Simulation summary

## orthorhombic AgPdO₂ (space group #47)
r2SCAN+rVV10 results
density of states within about 0.2 eV of the Fermi level: 0.403 states/eV per atom
mean Fermi velocity: 3.384 10⁵ m/s

## TiZr3Mo2C3 (space group P3m1)
MACE-MPA-0 (machine-learned potential) results
shear modulus (Hill average): 45.57 GPa
Young's modulus (Hill average): 124.0 GPa
elastic constant C11: 286.2 GPa
elastic constant C12: 97.18 GPa
elastic constant C13: 87.30 GPa
elastic constant C33: 225.0 GPa

## NaScOsH6 (space group F-43m)
DFT-LDA results
electron effective mass: 0.85 m_e

## VTl2F4 (space group I4/mmm)
MACE-MPA-0 (machine-learned potential) results
remark: doubtful: it relaxed to a cell whose proportions differ from the given one's by over 8%
volume: 18.5 Å³/atom

## TaNbCo2Si2 (space group P-4m2)
M06-SX results
calculated band gap: 1.89 eV

## tetragonal LaScP₂ (space group #123)
DFT-LDA results
volume: 22.3 Å³/atom

## tetragonal MgAg₂GeS₄ (space group #82)
PET-OMAD-S (machine-learned potential) results
elastic constant C44: 20.47 GPa
Poisson's ratio (Hill average): 0.377
longitudinal speed of sound in a polycrystal: 4.468 km/s
transverse speed of sound in a polycrystal: 1.983 km/s
elastic Debye temperature: 238.7 K

## trigonal tin monocarbide (space group #156)
PBEsol0 results
calculated smallest direct gap: 2.293 eV